Formula; Symmetry; Case; observed; Functional; Calculated electronic band gap [eV]
orthorhombic ordered Mg₀.₅Zn₀.₅O; Pmmn, no. 59; -; Mg0.5Zn0.5O (alloy): band gap = 4.5 eV (film); rMGGAC; 3.24
orthorhombic Ga₄Ag₂YCa; Amm2, no. 38; -; -; hybrid DFT (HSE06); 0.00
chalcopyrite cadmium germanium diarsenide; -; -; band gap = 0.53 eV; hybrid DFT (HSE06); 0.48
tetragonal CuAg₂; I4/mcm, no. 140; -; -; DFT (PBEsol); 0.00
hexagonal burnt lime; P6₃/mmc, no. 194; +1.5% (0001) biaxial strain, out-of-plane dimension fixed; unstrained CaO (Fm-3m): band gap = 6.9 eV (direct, from optical data); HISS; 5.54
monoclinic calcium metaniobate; C2/m, no. 12; ε_biax = +1% in the (001) plane; -; DFT (r2SCAN); 4.14
tetragonal TlZnCsF₄; I4mm, no. 107; -; -; evGW0@r²SCAN; 7.19
tetragonal Ti₄MoC₅; I4/m, no. 87; -; -; HSE12s; 0.00